DFT results

Formula, Symmetry, Case, Functional, Remark, Result
tetragonal Mg5Rh4Pd(110) surface, "P4/mmm, #123", 6.6 Å film, MS1, doubtful: it includes the strain energy of another functional's geometry, surface energy per unit area 1.70 J m-2
monoclinic Ca2La2Pd2CuAg, "Cm, #8", -, optB88-vdW, -, electronic density of states near the Fermi level (within about 0.4 eV) 0.693 states/eV per atom; formation energy referenced to the Amm2 phases of CaLaPdCu and CaLaPdAg 3.623 meV atom⁻¹
FrLuSe2, -, "(11-20) surface slab, about 8 Å thick (on the ordered crystal's own axes), with Tl for the outermost Fr", DFT-HSE06, -, VBM depth below vacuum 5.49 eV
Sr5SnSe6, C2/m, "(010) surface, 19.6 Å film", DFT-r2SCAN, -, VBM depth below vacuum 3.63 eV
orthorhombic ordered CdS0.25Se0.5Te0.25, "Pma2, #28", "point defect In_{Cd} (next to 1 S, 1 Se and 2 Te), 1 in 16", DFT-HSE06, -, calculated largest energy gap near the Fermi level 1.121 eV; calculated energy gap between occupied and unoccupied states 0.000 eV
Al2NP, P3m1, "O substituting for P (site 2 of 2), 1 in 8", DFT-HSE06, -, calculated largest energy gap near the Fermi level 0.405 eV; calculated energy gap between occupied and unoccupied states 0.000 eV
trigonal Pd2In3, "P-3m1, #164", "point defect Ca_{In} (11-fold site), 1 in 18", DFT-HSE06, -, electronic density of states near the Fermi level (within about 0.4 eV) 0.258 states/eV per atom
Na2SrThTe4, P2/m, "Cl substituting for Te (next to 3 Na, 1 Sr and 2 Th), 1 in 16", DFT-r2SCAN, -, calculated largest energy gap near the Fermi level 1.300 eV; calculated energy gap between occupied and unoccupied states 0.214 eV